Simulation summary

## the reaction cyclo[CH2CH2CH2CH2CHCH]* → cyclo[CH2CH2CH2CHCHCH]* + H* on Al/Ru-terminated RuAl(110)
RPBE//rev-vdW-DF2 results
remark: not checked against measurements
reaction energy for separately adsorbed reactants and products: -0.23 eV

## bare Au(111), ordered monolayer of C6H6O (R-OH → RO* + ½ H2, R = phenyl), 4.58 molecules per nm², 2 per cell
rev-vdW-DF2 results
remark: this kind of calculation missed its lab check; without the herringbone reconstruction
film thickness from the topmost atom of the uncoated substrate to the topmost atom of the monolayer, ignoring hydrogen: 5.6 angstrom

## CF<sub>2</sub>C(O)CHC(CF<sub>3</sub>)O* dissociating to CF<sub>3</sub>C(O)CHC(CF)O* + F* on Al/Cu-terminated η2-CuAl(001) (b < c < a)
optB88-vdW//rev-vdW-DF2 results
remark: not checked against measurements
reaction energy for separately adsorbed reactants and products: -1.96 eV

## a free-standing (100) film of 8 cation layers cut from tetragonal (P42/nmc) ZrO2, indexed on a 3.6 × 3.6 × 5.2 Å cell, 2×1 cell, bare
r2SCAN+rVV10 results
remark: not checked against measurements; it may have no barrier to the lower form; only metastable; the k-mesh can miss a band edge
electron affinity χ referenced to the bulk CBM on the side with the higher vacuum level: 3.77 eV
depth of the bulk conduction band minimum below vacuum on the lower-vacuum-level side: 2.43 eV

## fluorinated monoclinic HfO2(001), with 7.6 bridging F per nm², Cl atom (bonded to Cl, and to Hf of the surface) of intact adsorbed Cl2, coverage 0.95 per nm²
r2SCAN ΔSCF on r2SCAN+rVV10 geometries results
remark: not checked against measurements; one of several forms of this termination; the surface is metastable, as it has a lower form; less sure, as electrons probably drifted into a level that the hole pulls down
BE(Cl 2p3/2) − BE(Cl 2p3/2, Cl bonded to Cl in Cl<sub>2</sub> gas): -0.99 eV
ΔBE_final-state(Cl 2p3/2) relative to Cl bonded to Cl in Cl<sub>2</sub>(g): -2.02 eV

## amorphous Al<sub>2</sub>O<sub>3</sub>/amorphous InGa<sub>3</sub>Zn<sub>2</sub>O<sub>8</sub> heterostructure, Ga atom (bonded to 4 O at 1.81 to 1.89 Å; 2.4 Å from the defect's centre; 0.4 Å into the amorphous InGa3Zn2O8 from the interface) at an O vacancy (charge +2; 0.2 Å into the amorphous InGa3Zn2O8 from the interface) in a stack
HSE06 ΔSCF results
remark: atoms' shifts narrowly missed their lab check; one small model of the interface; includes a wider rearrangement of the stack
Ga 2p BE shift (reference: mean peak position inside the amorphous InGa<sub>3</sub>Zn<sub>2</sub>O<sub>8</sub>, defect absent): 0.60 eV

## amorphous Ga-Zn oxide (Ga:Zn = 1:1), O atom (bonded to 2 Ga and 2 Zn; 2.64 Å from the defect) at an O vacancy holding one H (charge -1; as H on metal; the missing O was bonded to 2 Ga and 1 Zn; nearest metals Ga at 1.8 Å, Ga at 1.8 Å, Zn at 2.4 Å, Zn at 3.0 Å and Zn at 3.3 Å)
HSE06 on r2SCAN geometries results
remark: such values missed their lab check; a learned potential made the glass; metals trap two of the electrons
¹⁷O C_Q: 4.12 MHz

## bare tungsten (110) substrate, band of the antisymmetric W-O stretch of O bonded to three W (2 modes per cell) at the reacting site after the step MoO2Cl2 → MoOCl2* + O*, 1.1 nm² cell
rev-vdW-DF2 results
remark: not checked against measurements; the product may have lower forms
integrated IR absorption intensity per cell, polarised along the surface normal: 0.4 km/mol

## 4H-SiC [P63mc], interstitial Mo, 4H polytype, charge +3, spin 3/2, about C3v symmetry, nucleus: Mo with 6 C at 2.11 to 2.32 Å and 6 Si at 2.27 to 2.56 Å, part of the defect and with the most spin
PBEsol on HSE06 geometries results
remark: the ground state is unsure
net spin within the atom's Voronoi cell: 1.275 electrons

## decomposition of CH<sub>3</sub>N(CH<sub>2</sub>)CHC(CH<sub>2</sub>)O* into CH<sub>3</sub>N(CH)CHC(CH<sub>2</sub>)O* and H* over Ni/Si-terminated NiSi(010) (lattice constants ordered b < a < c)
harmonic transition-state theory on optB88-vdW//rev-vdW-DF2 results
remark: the same calculation in rev-vdW-DF2 missed its lab check on barriers
log₁₀ of the forward rate constant k<sub>f</sub> (s⁻¹) at 200 °C: 0.7
log₁₀ of the forward rate constant k<sub>f</sub> (s⁻¹) at 300 °C: 3.0
log₁₀ of the forward rate constant k<sub>f</sub> (s⁻¹) at 400 °C: 4.6
base-10 logarithm of the per-site reverse rate constant in s⁻¹ at 300 °C and unit coverages: 4.8

## GaAs(110) (clean surface), O atom (bonded to O, and to As of the surface) of intact adsorbed O2, coverage 0.74 per nm²
PBEsol ΔSCF on r2SCAN+rVV10 geometries results
remark: its lab check passed, but had no case like this; a bond of the surface opens; less sure, as electrons probably drifted into a level that the hole pulls down
O 1s core ionization energy (relative to the vacuum level of the surface with no adsorbate, calibrated using one experimental peak): 536.70 eV

## beta-Si<sub>3</sub>N<sub>4</sub>, O<sub>i</sub>-C<sub>Si</sub> complex, charge -2, C1 symmetry, further mode above the host's phonon bands: the only one calculated, largest on an N with 2 Si as neighbours
DFT-r2SCAN results
remark: the defect has a further local mode, which wasn't calculated
harmonic vibrational frequency: 1259 cm⁻¹

## bare Si0.5Ge0.5(100), with buckled dimers (p(2×2)), surface Si atom (bonded to 3 Ge, and to N of the adsorbate; 0.4 Å below the adsorbate-free surface's top heavy atom) beside reacted HfCp(NMe2)3 (split into C9H17HfN2 (on Ge) and C2H6N (on Si)), coverage 0.82 per nm²
r2SCAN on r2SCAN+rVV10 geometries results
remark: one random arrangement of the alloy; other products may be lower
net Bader charge of the silicon atom in the ground state: 1.11 e
Bader charge of Si with the core hole (hole charge included): 0.37 e

## interstitial O near the interface of SiO<sub>2</sub> on Si<sub>0.5</sub>Ge<sub>0.5</sub>(001) strained to Si, 8.6 Å into the Si0.5Ge0.5 from interface 1, bonded to 2 Si at charge 0, Fermi level at the VBM of Si0.5Ge0.5, against O2 molecules
HISS results
remark: one site in one model; not converged with the cell's size; not checked against measurements
formation energy (q = 0): -3.10 eV

## OH-terminated amorphous InGaZnO<sub>4</sub> (6.9 OH nm⁻²), band of the bend of OH bonded to Ga and In (the 2nd highest in wavenumber of 4 such; one mode per cell) at the reacting site before the step O-H* + WF6 → O-WF5* + HF, 1.2 nm² cell
rev-vdW-DF2 results
remark: not checked against measurements; one small patch, and a learned potential made the glass
integrated IR absorption intensity per cell, polarised along the surface normal: 6.6 km/mol

## amorphous SiO<sub>2</sub> with 4.1 F/nm², etch step (*O)SiF3 + H(g) → *O• + SiHF3(g) (H• breaking the last Si-O back bond, from the Si side; once the site has reacted with 2 HF), at a site where one Si atom starts bonded to F at 1.56, F at 1.57, F at 1.57, O at 1.60 Å, 1.45 nm² cell
transition-state theory on r2SCAN+rVV10 results
remark: this method missed its lab check on barriers; one patch of a glass that a learned potential made; one site of one small amorphous model; other bonds change too; semilocal DFT tends to lower or remove radicals' barriers; the products lie above the transition state; the surface is metastable, as it has a lower form
log10 of the gas-surface reaction rate per open site in s⁻¹ at 1 Torr and 25 °C, gas phase as the initial state: -28.0
log10 of the gas-surface reaction rate per open site in s⁻¹ at 1 Torr and 250 °C, gas phase as the initial state: -13.8
log10 of the gas-surface reaction rate per open site in s⁻¹ at 1 Torr and 600 °C, gas phase as the initial state: -6.3

## shorted FeCAP made of (001)-oriented Pca21 Hf<sub>0.5</sub>Zr<sub>0.5</sub>O<sub>2</sub> and (111)-oriented, titanium-terminated TiN electrodes, 8 cation planes thick, ordered alloy, rock-salt TiN strained to fit the film, abrupt single-domain model, polarization counted from cubic fluorite, with Ta in place of all the outermost cations and 1/2 O added for each outermost cation at its top interface, polarized away from the top interface
TASK on r2SCAN+rVV10 geometries results
remark: not checked against measurements; the film became distorted at an interface
out-of-plane electric field in the film (negative when opposite to the polarization): -6.1 MV/cm

## a single Co adatom on Ru(0001) with a quarter monolayer of O
transition-state theory on r2SCAN+rVV10 results
remark: not checked against measurements; functionals disagree on its spin; the slab's magnetism may be an artefact; the added element's arrangement is assumed
site-to-site jump frequency per path along the easiest direction at 25 °C: 9.8e+09 s⁻¹
site-to-site jump frequency per path along the easiest direction at 100 °C: 2.9e+10 s⁻¹
site-to-site jump frequency per path along the easiest direction at 250 °C: 9.9e+10 s⁻¹

## cubic PtAl<sub>2</sub> [Fm-3m], point defect Ti<sub>Pt</sub>, rich limits set by the pure elements or spontaneous vacancies, ignoring other compounds
PBEsol on r2SCAN geometries results
remark: not checked against measurements
defect formation energy of dissolved Ti, Pt-rich chemical potentials, bulk Ti reference: 4.35 eV
defect formation energy of dissolved Ti, Al-rich chemical potentials, bulk Ti reference: 1.75 eV

## a-InGaZnO (In:Ga:Zn = 2:1:2), O atom (bonded to 2 In, 1 Ga and 1 Zn; 2.96 Å from the defect) at an O vacancy (charge 0; the missing O was bonded to 2 Ga and 1 Zn; nearest metals Ga at 1.3 Å, Zn at 1.9 Å, Ga at 2.7 Å, Zn at 2.8 Å and In at 3.4 Å)
HSE06 on r2SCAN geometries results
remark: such values missed their lab check; a learned potential made the glass; includes a lasting rearrangement of the glass
¹⁷O C_Q: 2.52 MHz

## the reaction PH* → H* + P* on Si-terminated Mo5Si3(110)
harmonic transition-state theory on rev-vdW-DF2 results
remark: this method missed its lab check on barriers; the barrier may be too low, as DFT didn't follow the whole path
log₁₀ of the forward rate constant k<sub>f</sub> (s⁻¹) at 200 °C: 11.9
log₁₀ of the forward rate constant k<sub>f</sub> (s⁻¹) at 300 °C: 12.1
log₁₀ of the forward rate constant k<sub>f</sub> (s⁻¹) at 400 °C: 12.2
base-10 logarithm of the per-site reverse rate constant in s⁻¹ at 300 °C and unit coverages: 6.2

## anatase polymorph of TiO<sub>2</sub> with 1 O-site vacancy and substitution of 2 Ti by Lu per 12 formula units, lowest arrangement found, stress-free, space group P1, the ideal anatase cell's axes a ≤ b
DFT (LDA) results
remark: the same calculation in r2SCAN+rVV10 missed its lab check
soft-mode fraction of the ionic dielectric tensor component ε<sub>ion</sub>,aa: 0.15
relative contribution of the soft mode to the lattice dielectric constant along c: 0.19

## NH<sub>2</sub> adsorbed on the ZrAl<sub>3</sub>(110) surface, D0₂₃ structure, Al-terminated
optB88-vdW//rev-vdW-DF2 results
remark: the same calculation in rev-vdW-DF2 missed its lab check
formation energy referenced to gas-phase NH<sub>3</sub> and H<sub>2</sub>: -1.56 eV

## short-circuited Ru(0001)/Hf<sub>0.5</sub>Zr<sub>0.5</sub>O<sub>2</sub>(111)/Ru(0001) capacitor with a polar Pca2_1 film, 6 cation planes thick, ordered alloy, hcp Ru strained to fit the film, abrupt single-domain model, polarization counted from cubic fluorite, with Pt in place of the metal of the electrode's first plane at its top interface, at the top electrode
RPBE on r2SCAN+rVV10 geometries results
remark: the same calculation in r2SCAN+rVV10 missed its lab check; includes any change in the interface's bonding
ferroelectric modulation of the electron barrier height (polarisation away from minus towards the electrode): 0.21 eV